The $\mathrm{Ti_{Sc}}$ defect in monoclinic Sc$_{2}$V$_{2}$O$_{7}$ [C2/m, No. 12] (1 in 6) was studied in PBEsol, where its substitution energy equals 1.7 eV.